Calculated properties

(10-10) surface of β-Si3N4 terminated by NH2 (4.5 nm⁻²) and NH (4.5 nm⁻²), etch step (*N)3SiF + HCl(g) → (*N)2SiClF + *NH (HCl breaking the Si-N back bond), cell area 1.32 nm² / transition-state theory on HSE06-D3(BJ)//r2SCAN+rVV10 with a CCSD(T) cluster correction (remark: r2SCAN+rVV10 missed its lab check on barriers; a higher saddle may lie on the way) / log10 of the forward rate per vacant site (s⁻¹) from the gas at a reactant partial pressure of 1 Torr and 250 °C -9.3 / log10 of the forward rate per vacant site (s⁻¹) from the gas at a reactant partial pressure of 1 Torr and 600 °C -4.7
amorphous InGaZnO4 with 6.9 OH per nm², reaction O-SiH(NMe2)2* + H2O → O-SiH(NMe2)(OH)* + HNMe2 (co-reactant's ligand exchange; following O-H* + SiH(NMe2)3 → O-SiH(NMe2)2* + HNMe2; the grafted Si is bonded to one O of the surface), 1.16 nm² cell / transition-state theory on HSE06-D3(BJ)//r2SCAN+rVV10 (remark: r2SCAN+rVV10 missed its lab check on barriers; a higher saddle may lie on the way; one patch of a glass that a learned potential made) / log10 of the gas-surface reaction rate per available site (s⁻¹) at a reactant partial pressure of 1 Torr and 100 °C 0.1 / log10 of the gas-surface reaction rate per available site (s⁻¹) at a reactant partial pressure of 1 Torr and 200 °C 0.5 / log10 of the gas-surface reaction rate per available site (s⁻¹) at a reactant partial pressure of 1 Torr and 300 °C 0.7 / log10 of the gas-surface reaction rate per available site (s⁻¹) at a reactant partial pressure of 1 Torr and 400 °C 0.9 / log10(k/s⁻¹) from the adsorbed state at 100 °C 1.7 / log10(k/s⁻¹) from the adsorbed state at 200 °C 4.0